DFT results

We ran HSE on an aluminum–indium defect pair (Al(Si)–In(Si)) in diamond cubic Si (lowest-energy configuration for each charge state) and found that its defect level E(0/-1) − E_v, hydrostatic strain with ΔV/V₀ = -1.5% is 0.637 eV, its defect level E(0/-1) − E_v, hydrostatic strain with ΔV/V₀ = +1.5% is 0.650 eV, its charge transition level ε(0/-1) relative to the VBM at -2% biaxial strain in the (001) plane, most favorable defect orientation is 0.578 eV, its charge transition level ε(0/-1) relative to the VBM at +2% biaxial strain in the (001) plane, most favorable defect orientation is 0.510 eV, its ε(0/-1) − E_VBM for the lowest-energy orientation under [110] uniaxial stress at -1% strain is 0.597 eV and its ε(0/-1) − E_VBM for the lowest-energy orientation under [110] uniaxial stress at +1% strain is 0.626 eV.
When a fluorine–hydrogen defect pair (F(O)–H(i)) in wurtzite BeO (lowest-energy configuration for each charge state) is calculated with HSE (remark: the pair may not be bound; not checked against measurements), the defect level E(+2/0) − E_v, hydrostatic strain with ΔV/V₀ = -1.5% is 4.364 eV, the defect level E(+2/0) − E_v, hydrostatic strain with ΔV/V₀ = +1.5% is 4.358 eV, the thermodynamic transition level ε(+2/0) relative to the valence band maximum under -2% biaxial strain in the (001) plane is 4.354 eV, the thermodynamic transition level ε(+2/0) relative to the valence band maximum under +2% biaxial strain in the (001) plane is 4.244 eV, the ε(+2/0) − E_VBM for the lowest-energy orientation under [100] uniaxial stress at -1% strain is 4.349 eV and the ε(+2/0) − E_VBM for the lowest-energy orientation under [100] uniaxial stress at +1% strain is 4.332 eV.
When O on C's site next to a vacancy of C in 3C-SiC (F-43m) (in its lowest form at each charge) is calculated with HSE (remark: not checked against measurements), the defect level E(+1/0) − E_v, hydrostatic strain with ΔV/V₀ = -1.5% is 1.810 eV, the defect level E(+1/0) − E_v, hydrostatic strain with ΔV/V₀ = +1.5% is 1.778 eV, the charge transition level ε(+1/0) relative to the VBM at -2% biaxial strain in the (001) plane, most favorable defect orientation is 1.704 eV, the charge transition level ε(+1/0) relative to the VBM at +2% biaxial strain in the (001) plane, most favorable defect orientation is 1.541 eV, the ε(+1/0) − E_VBM for the lowest-energy orientation under [110] uniaxial stress at -1% strain is 1.730 eV and the ε(+1/0) − E_VBM for the lowest-energy orientation under [110] uniaxial stress at +1% strain is 1.761 eV.
We ran HSE on a fluorine–vacancy defect pair (F(O)–V(Mg)) in magnesium oxide (MgO) (Fm-3m) (lowest-energy configuration for each charge state) (remark: the supercell may bias an open shell's anisotropy; not checked against measurements) and found that its defect level E(0/-1) − E_v, hydrostatic strain with ΔV/V₀ = -1.5% is 0.758 eV, its defect level E(0/-1) − E_v, hydrostatic strain with ΔV/V₀ = +1.5% is 0.738 eV, its charge transition level ε(0/-1) relative to the VBM at -2% biaxial strain in the (001) plane, most favorable defect orientation is 0.735 eV, its charge transition level ε(0/-1) relative to the VBM at +2% biaxial strain in the (001) plane, most favorable defect orientation is 0.730 eV, its ε(0/-1) − E_VBM for the lowest-energy orientation under [110] uniaxial stress at -1% strain is 0.727 eV and its ε(0/-1) − E_VBM for the lowest-energy orientation under [110] uniaxial stress at +1% strain is 0.707 eV.